Simulation summary

A C-for-O substitution paired with a Hf-for-Zr substitution in monoclinic zirconium dioxide (P21/c) was studied in HSE06 hybrid DFT (remark: C_O–Hf_Zr(+6) may not be converged; C_O(+6) may not be converged), where its complex binding energy for Fermi level at the host's own trapped hole's level (energy released on pairing) equals 0.04 eV.
BaZnO2 (barium zincate) (P3121) was studied in r2SCAN meta-GGA, where its ΔE_hull equals 0.0 meV per atom, its E_coh equals 4.56 eV per atom and its mass per unit volume equals 5.80 g/cm3.
Within r2SCAN meta-GGA, the (101) face of Hf2 Ni1 Ru1 Sb2 (I-42d) (top layer Ni, then HfSb and Ni, from the bulk band edges) is found to have an electron affinity of 3.46 eV.
An Al-for-Zr substitution paired with a Ta-for-Hf substitution in ordered Hf0.5Zr0.5O2 (Pc) (ordered arrangement of the alloy atoms) was studied in HSE06 hybrid DFT, where its complex binding energy for EF = Ev + Eg/2 (energy released on pairing) equals 0.34 eV and its complex binding energy for neutral pair from neutral constituents (energy released on pairing) equals 3.96 eV.
Within r2SCAN with HSE06 band edges, the H self-interstitial in Sr(OH)2 (strontium hydroxide) (Pnma) (defect formation energy minimized over growth conditions) is found to have a defect formation energy of the +1 charge state for EF at the valence band edge of -2.16 eV and a defect formation energy of the -1 charge state for EF at the valence band edge of 5.82 eV.
Within RPA+ on r2SCAN's orbitals, Fe migration by the interstitial mechanism in Si (diamond-cubic, charge +1, unpaired electrons: 3) (remark: The lowest form's or the saddle's largest moves, in the smaller cell and then in HSE06, add up to over 0.8 Å, so HSE06's value is less sure) is found to have an activation energy for 3D migration of 0.61 eV.
Within r2SCAN with HSE06 band edges, a F-for-O substitution in B2 Ba1 Hf1 O6 (R-3c) (remark: further charges may be stable) is found to have a transition level ε(+1/-1) measured from the VBM of 4.77 eV and a transition level ε(+1/-1) measured down from the CBM of 1.83 eV.
Br on Se's site in Ta2Pt3Se8 (Pbam) (site 4h at 0.07 0.37 0.5, in the growth that favours it most) was studied in r2SCAN with HSE06 band edges (remark: further charges may be stable), where its defect formation energy of the +1 charge state for EF at the valence band edge equals 0.39 eV and its defect formation energy of the -1 charge state for EF at the valence band edge equals 2.72 eV.
Within r2SCAN meta-GGA, a neutral vacancy on the N sublattice in N2 Sc1 Ti2 (Immm) (μ_N at the N-rich limit) is found to have a formation energy without structural relaxation of 4.83 eV and a change in total magnetic moment of 0.0 μ_B.
Within r2SCAN meta-GGA, the (001) face of Ca3 Zn8 (Immm) (top layer Ca, then Zn) is found to have a WF of 2.67 eV.
The (100) face of C15 UMn2 (top layer half a plane of Mn, then U) was studied in r2SCAN meta-GGA, where its surface energy equals 1.78 J/m^2.
Within r2SCAN meta-GGA, the (10-11) surface of BiInO2 (P63/mmc) (ending in half a plane of In over O) is found to have an out-of-plane displacement of outer indium atoms (positive away from the slab centre) of 0.00 Å.
Within r2SCAN+rVV10, the (101) face of Ba1 Cu1 La1 Se3 (Pnma) (top layer Cu, then half a plane of Se and Se) is found to have an out-of-plane displacement of outer copper atoms (positive away from the slab centre) of -0.51 Å.
Within r2SCAN meta-GGA, the (123) face of In11 Sr3 (Immm) (top layer In, then In and 2 In) is found to have an out-of-plane displacement of outer indium atoms (positive away from the slab centre) of 0.03 Å.
The (010) surface of Y2Ir5B4 (Fmmm) (ending in Y2Ir over 2 B and, on the other side, ending in 2 B over 4 Ir) was studied in r2SCAN meta-GGA, where its surface energy γ̄ (mean of top and bottom surfaces) equals 2.03 J/m^2 and its mean direction-averaged surface stress (tensile positive) equals 1.5 N/m.
Within HSE06 hybrid DFT, the (101) surface of Cu2GaBSe4 (I-4) (ending in Se over B, Se and Ga, from the bulk band edges) is found to have an E_vac − E_VBM of 5.80 eV.